compound & symmetry & system & theory & result \\
\hline
W3O7(PO4) & #19 & (001) slab, terminated by O over P, O, O, O, W, O, O, WO, O, O, O, W, O, O, W, O, O, O, WO, O, O, W, O, O, O, P, O, O, P, O, O, O, W, O, O, WO, O, O and WO & DFT (r2SCAN) & outer atoms move out from slab middle (O) 0.04 Å \\
AgAsS & Pnma & (010) surface, ending in AgAsS over AgAsS & DFT (r2SCAN) & outer atoms move out from slab middle (Ag) -0.66 Å; outer atoms move out from slab middle (As) 0.00 Å; outer atoms move out from slab middle (S) 0.05 Å \\
NaOH & P21/m & (11-1) surface, ending in O over NaH & r2SCAN+rVV10 & outer atoms move out from slab middle (O) -0.04 Å \\
Cu2Si(110) surface & #71 & terminated by Cu2Si over Cu2Si & DFT (r2SCAN) & outer atoms move out from slab middle (Cu) -0.07 Å; outer atoms move out from slab middle (Si) -0.05 Å \\
CoSF & P2/m & (110) surface, ending in F over S & DFT (r2SCAN) & outer atoms move out from slab middle (F) -0.20 Å \\
Mo5Al22(100) surface & #43 & terminated by Al over MoAl & DFT (r2SCAN) & outer atoms move out from slab middle (Al) -0.01 Å \\
B2 ScRh(100) surface & #221 & terminated by a half-occupied layer of Sc over Rh & DFT (r2SCAN) & outer atoms move out from slab middle (Sc) -0.21 Å \\
CuGa2S4(001) surface & #111 & terminated by a half-occupied layer of Cu over 2 S & DFT (r2SCAN) & outer atoms move out from slab middle (Cu) -0.91 Å \\
Cs2WS4(100) surface & #62 & terminated by CsS2 over S, a half-occupied layer of W and CsS & r2SCAN+rVV10 & outer atoms move out from slab middle (S) 0.00 Å; outer atoms move out from slab middle (Cs) 0.12 Å \\
Sr2GaAsSe5(010) surface & #36 & terminated by a half-occupied layer of Se over Se & r2SCAN+rVV10 & outer atoms move out from slab middle (Se) 0.00 Å \\
K3Cu2F7 & I4/mmm & (101) surface, ending in half a plane of F over CuF, F and K & DFT (r2SCAN) & outer atoms move out from slab middle (F) -0.10 Å \\
α2-Ti3Ga(10-11) surface & - & terminated by TiGa over 2 Ti & DFT (r2SCAN) & outer atoms move out from slab middle (Ti) -0.11 Å; outer atoms move out from slab middle (Ga) -0.11 Å \\
Sr2ZnN2(101) surface & #139 & terminated by Sr over N & DFT (r2SCAN) & outer atoms move out from slab middle (Sr) -0.16 Å \\
NiSi3P3(001) surface & #4 & terminated by P over SiP & DFT (r2SCAN) & outer atoms move out from slab middle (P) 0.06 Å \\
berthierite (FeSb2S4) & #62 & (103) slab, terminated by S over Fe2SbS & DFT (r2SCAN) & outer atoms move out from slab middle (S) 0.17 Å \\
ordered Sr0.5Ca0.5O2(100) surface & #5 & terminated by O over a half-occupied layer of O and SrCa & DFT (r2SCAN) & outer atoms move out from slab middle (O) -0.10 Å \\